Within r²SCAN, BiPt3O6 in Cmmm is found to have a computed band gap in the presence of spin-orbit coupling of 0.00 eV.

Within r2SCAN+rVV10, Sr2NiCuSb2 in P-6m2 is found to have a computed band gap in the presence of spin-orbit coupling of 0.00 eV.

Within HSE, Pd6Au5As in Immm is found to have a computed band gap in the presence of spin-orbit coupling of 0.00 eV.

Y2Pt9Al16 in Immm was studied in r²SCAN, where its computed band gap in the presence of spin-orbit coupling equals 0.00 eV.

Zr5Ga2Sb2 in Cmce was studied in r²SCAN, where its computed band gap in the presence of spin-orbit coupling equals 0.00 eV.

W4Mn3 in P6/mmm was studied in r²SCAN, where its computed band gap in the presence of spin-orbit coupling equals 0.00 eV.

RhIrZn2 in Cm was studied in r²SCAN, where its computed band gap in the presence of spin-orbit coupling equals 0.00 eV.

Within r²SCAN, CsIrV2O8 in P-3 is found to have a computed band gap in the presence of spin-orbit coupling of 0.00 eV.

Within HSE, YBiSe in P4/nmm is found to have a computed band gap in the presence of spin-orbit coupling of 0.00 eV.

Within r2SCAN+rVV10, BaEuMgTe3 in Cmcm is found to have a computed band gap in the presence of spin-orbit coupling of 0.00 eV.

In experiments on YTe (Fm-3m), the band gap is 0 eV (a metal, no gap). YTe in P63/mmc was studied in r2SCAN+rVV10, where its computed band gap in the presence of spin-orbit coupling equals 0.00 eV.

NaBa4Re3O12 in Im-3m was studied in HSE, where its computed band gap in the presence of spin-orbit coupling equals 1.50 eV.

Within r²SCAN, BaCu5Au7 in Imm2 is found to have a computed band gap in the presence of spin-orbit coupling of 0.00 eV.

BaMg4Ag2Au in R-3m was studied in r²SCAN, where its computed band gap in the presence of spin-orbit coupling equals 0.00 eV.

Within r²SCAN, ScMgPt2Al2 in P-3m1 is found to have a computed band gap in the presence of spin-orbit coupling of 0.00 eV.

Within r²SCAN, Y7PtS5 in Cmcm is found to have a computed band gap in the presence of spin-orbit coupling of 0.00 eV.